DFT results

Compound & Case & Theory & C 1s CEBE (vs. vacuum, calibrated to one measured line) [eV] & EB(C 1s) − EB(C 1s of C bonded to 4 H in gas-phase CH4) [eV] \\
\hline
gaseous pyridine & C atom (bonded to H, N and C; one of 2 alike), free gas-phase molecule & PBEsol ΔSCF on r2SCAN+rVV10 geometries & 291.39 & 0.55 \\